Computed values

PBEsol gives a random distribution of Ge on the Si sublattice of cobalt disilicide (CoSi2) [No. 225] (defect-to-lattice-site ratio 5.8:100, corresponding to 9% of the silicon positions) an atomic RMSD from ideal lattice sites of 0.03 Å and a largest principal strain against the perfect crystal at equal volume (in any cell, uncertain by up to 2 points) of 0.4 %. PBEsol gives random vacancies on the N sublattice of ditungsten nitride (W2N) [No. 141] (defect-to-lattice-site ratio 6.2:100, corresponding to 19% of the nitrogen positions) an atomic RMSD from ideal lattice sites of 0.09 Å and a largest principal strain against the perfect crystal at equal volume (in any cell, uncertain by up to 2 points) of 1.4 %. PBEsol predicts that H atoms randomly occupying interstitial sites in copper dialuminide (CuAl2) [No. 140] (2.9 for every 100 atomic sites of the perfect crystal) has an atomic RMSD from ideal lattice sites of 0.08 Å, a largest principal strain against the perfect crystal at equal volume (in any cell, uncertain by up to 2 points) of 1.1 % and a mean number of aluminum neighbours around an interstitial of 2. PBEsol predicts that a random distribution of B on the Si sublattice of molybdenum disilicide (MoSi2) [No. 139] (defect-to-lattice-site ratio 3.2:100, corresponding to 5% of the silicon positions) has an atomic RMSD from ideal lattice sites of 0.04 Å and a largest principal strain against the perfect crystal at equal volume (in any cell, uncertain by up to 2 points) of 0.4 %. PBEsol gives random vacancies on the W sublattice of tungsten disilicide (WSi2) [No. 139] (defect-to-lattice-site ratio 12.2:100, corresponding to 37% of the tungsten positions) (remark: many defects may have changed form on relaxing; a cell changed shape, which a film might not allow) an atomic RMSD from ideal lattice sites of 0.33 Å and a largest principal strain against the perfect crystal at equal volume (in any cell, uncertain by up to 2 points) of 3.2 %. PBEsol gives N atoms randomly occupying interstitial sites in nickel monoaluminide (NiAl) [No. 221] (6.1 for every 100 atomic sites of the perfect crystal) an atomic RMSD from ideal lattice sites of 0.19 Å, a largest principal strain against the perfect crystal at equal volume (in any cell, uncertain by up to 2 points) of 1.9 %, a mean number of aluminum neighbours around an interstitial of 3.8 and a mean number of nickel neighbours around an interstitial of 2. PBEsol predicts that random vacancies on the Si sublattice of platinum silicide (PtSi) [No. 62] (defect-to-lattice-site ratio 3.0:100, corresponding to 6% of the silicon positions) (remark: the perfect host distorts too; part may come from the host's own distortion) has an atomic RMSD from ideal lattice sites of 0.07 Å and a largest principal strain against the perfect crystal at equal volume (in any cell, uncertain by up to 2 points) of 1.9 %. PBEsol predicts that H atoms randomly occupying interstitial sites in scandium trialuminide (Al3Sc) [No. 221] (concentration of 2.9 per 100 lattice sites, initially placed at the site identified by a DFT search) (remark: the interstitials may not be on their most stable site) has an atomic RMSD from ideal lattice sites of 0.04 Å, a largest principal strain against the perfect crystal at equal volume (in any cell, uncertain by up to 2 points) of 0.2 %, a mean number of aluminum neighbours around an interstitial of 2 and a mean number of scandium neighbours around an interstitial of 2. PBEsol gives a random distribution of Pt on the Ni sublattice of nickel monosilicide (NiSi) [No. 62] (defect-to-lattice-site ratio 12.0:100, corresponding to 24% of the nickel positions) an atomic RMSD from ideal lattice sites of 0.09 Å and a largest principal strain against the perfect crystal at equal volume (in any cell, uncertain by up to 2 points) of 0.2 %. PBEsol gives random vacancies on the Al sublattice of Pd2Al3 [No. 164] (defect-to-lattice-site ratio 6.0:100, corresponding to 10% of the aluminum positions) an atomic RMSD from ideal lattice sites of 0.07 Å and a largest principal strain against the perfect crystal at equal volume (in any cell, uncertain by up to 2 points) of 1.0 %. PBEsol gives H atoms randomly occupying interstitial sites in iridium (Ir) [No. 225] (2.9 for every 100 atomic sites of the perfect crystal) an atomic RMSD from ideal lattice sites of 0.02 Å, a largest principal strain against the perfect crystal at equal volume (in any cell, uncertain by up to 2 points) of 0.1 % and a mean number of iridium neighbours around an interstitial of 6. PBEsol predicts that a random distribution of Nb on the Al sublattice of niobium trialuminide (Al3Nb) [No. 139] (tetragonal D022, Al-site defect fraction 16%, equivalent to 12.0 in every 100 lattice sites) has an atomic RMSD from ideal lattice sites of 0.08 Å and a largest principal strain against the perfect crystal at equal volume (in any cell, uncertain by up to 2 points) of 2.3 %. PBEsol predicts that a random distribution of C on the N sublattice of hafnium nitride (HfN) [No. 225] (defect-to-lattice-site ratio 5.8:100, corresponding to 12% of the nitrogen positions) has an atomic RMSD from ideal lattice sites of 0.02 Å and a largest principal strain against the perfect crystal at equal volume (in any cell, uncertain by up to 2 points) of 0.2 %. PBEsol gives C atoms randomly occupying interstitial sites in ruthenium aluminide (RuAl) [No. 221] (11.8 for every 100 atomic sites of the perfect crystal) an atomic RMSD from ideal lattice sites of 0.23 Å, a largest principal strain against the perfect crystal at equal volume (in any cell, uncertain by up to 2 points) of 0.9 %, a mean number of aluminum neighbours around an interstitial of 2 and a mean number of ruthenium neighbours around an interstitial of 4. PBEsol predicts that a random distribution of Cl on the Cu sublattice of copper (Cu) [No. 225] (2.9 for every 100 atomic sites of the perfect crystal) has an atomic RMSD from ideal lattice sites of 0.09 Å and a largest principal strain against the perfect crystal at equal volume (in any cell, uncertain by up to 2 points) of 0.8 %. PBEsol predicts that randomly placed Al atoms on Co sites in CoAl [Pm-3m] (2.8 per 100 lattice sites, or 6% of the Co sites) has an atomic RMSD from ideal lattice sites of 0.06 Å and a largest principal strain against the perfect crystal at equal volume (in any cell, uncertain by up to 2 points) of 0.1 %. PBEsol gives randomly placed Al atoms on Ta sites in Al3Ta [I4/mmm] (D022 structure, 6.2 per 100 lattice sites, or 25% of the Ta sites) an atomic RMSD from ideal lattice sites of 0.07 Å and a largest principal strain against the perfect crystal at equal volume (in any cell, uncertain by up to 2 points) of 1.9 %. PBEsol gives randomly placed V vacancies in V3Si [Pm-3n] (6.2 per 100 lattice sites, or 8% of the V sites) an atomic RMSD from ideal lattice sites of 0.10 Å and a largest principal strain against the perfect crystal at equal volume (in any cell, uncertain by up to 2 points) of 0.7 %. PBEsol predicts that C atoms randomly occupying interstitial sites in titanium disilicide (TiSi2) [No. 70] (2.9 for every 100 atomic sites of the perfect crystal) has an atomic RMSD from ideal lattice sites of 0.11 Å, a largest principal strain against the perfect crystal at equal volume (in any cell, uncertain by up to 2 points) of 1.3 %, a mean number of silicon neighbours around an interstitial of 4 and a mean number of titanium neighbours around an interstitial of 0.1. PBEsol predicts that a random distribution of C on the N sublattice of dimolybdenum nitride (Mo2N) [No. 141] (defect-to-lattice-site ratio 3.1:100, corresponding to 9% of the nitrogen positions) (remark: the perfect host distorts too; even the perfect host changes shape in PBEsol, so it may not keep this structure) has an atomic RMSD from ideal lattice sites of 0.09 Å and a largest principal strain against the perfect crystal at equal volume (in any cell, uncertain by up to 2 points) of 0.7 %. PBEsol gives randomly placed interstitial O atoms in Ta [Im-3m] (12.0 per 100 lattice sites) an atomic RMSD from ideal lattice sites of 0.20 Å, a largest principal strain against the perfect crystal at equal volume (in any cell, uncertain by up to 2 points) of 1.4 % and a mean number of tantalum neighbours around an interstitial of 5.8. PBEsol gives random vacancies on the Rh sublattice of Rh2Si [No. 62] (defect-to-lattice-site ratio 6.2:100, corresponding to 9% of the rhodium positions) (remark: the perfect host distorts too) an atomic RMSD from ideal lattice sites of 0.14 Å and a largest principal strain against the perfect crystal at equal volume (in any cell, uncertain by up to 2 points) of 1.8 %. PBEsol predicts that random vacancies on the Al sublattice of AuAl [No. 11] (defect-to-lattice-site ratio 6.0:100, corresponding to 12% of the aluminum positions) (remark: the perfect host distorts too; a cell changed shape, which a film might not allow) has an atomic RMSD from ideal lattice sites of 0.17 Å and a largest principal strain against the perfect crystal at equal volume (in any cell, uncertain by up to 2 points) of 4.7 %. PBEsol gives a random distribution of V on the Si sublattice of vanadium disilicide (VSi2) [No. 180] (defect-to-lattice-site ratio 3.2:100, corresponding to 5% of the silicon positions) an atomic RMSD from ideal lattice sites of 0.04 Å and a largest principal strain against the perfect crystal at equal volume (in any cell, uncertain by up to 2 points) of 0.5 %. PBEsol gives randomly placed Si vacancies in Ni2Si [Pnma] (12.0 per 100 lattice sites, or 36% of the Si sites) (remark: the lattice partly rebuilt itself on relaxing; not fully relaxed) an atomic RMSD from ideal lattice sites of 0.38 Å and a largest principal strain against the perfect crystal at equal volume (in any cell, uncertain by up to 2 points) of 2.9 %. PBEsol gives a random distribution of Al on the Mo sublattice of Mo3Al [No. 223] (defect-to-lattice-site ratio 3.1:100, corresponding to 4% of the molybdenum positions) an atomic RMSD from ideal lattice sites of 0.02 Å and a largest principal strain against the perfect crystal at equal volume (in any cell, uncertain by up to 2 points) of 0.1 %. PBEsol gives a random distribution of O on the N sublattice of zirconium nitride (ZrN) [No. 225] (defect-to-lattice-site ratio 12.0:100, corresponding to 24% of the nitrogen positions) an atomic RMSD from ideal lattice sites of 0.05 Å and a largest principal strain against the perfect crystal at equal volume (in any cell, uncertain by up to 2 points) of 0.2 %. PBEsol predicts that a random distribution of Si on the Mo sublattice of trimolybdenum silicide (Mo3Si) [No. 223] (defect-to-lattice-site ratio 3.1:100, corresponding to 4% of the molybdenum positions) has an atomic RMSD from ideal lattice sites of 0.04 Å and a largest principal strain against the perfect crystal at equal volume (in any cell, uncertain by up to 2 points) of 0.3 %. PBEsol gives randomly placed Co vacancies in CoSi [P213] (12.0 per 100 lattice sites, or 24% of the Co sites) an atomic RMSD from ideal lattice sites of 0.08 Å and a largest principal strain against the perfect crystal at equal volume (in any cell, uncertain by up to 2 points) of 0.2 %. PBEsol gives antisite disorder in Al3Zr [I4/mmm] (D023 structure, long-range order parameter 0.90, where 1 is ordered and 0 random) an atomic RMSD from ideal lattice sites of 0.06 Å and a largest principal strain against the perfect crystal at equal volume (in any cell, uncertain by up to 2 points) of 1.1 %. PBEsol gives randomly placed Ir vacancies in IrAl [Pm-3m] (11.8 per 100 lattice sites, or 24% of the Ir sites) an atomic RMSD from ideal lattice sites of 0.09 Å and a largest principal strain against the perfect crystal at equal volume (in any cell, uncertain by up to 2 points) of 0.4 %. PBEsol predicts that random vacancies on the Si sublattice of ruthenium monosilicide (RuSi) [No. 221] (defect-to-lattice-site ratio 11.8:100, corresponding to 24% of the silicon positions) has an atomic RMSD from ideal lattice sites of 0.15 Å and a largest principal strain against the perfect crystal at equal volume (in any cell, uncertain by up to 2 points) of 0.6 %.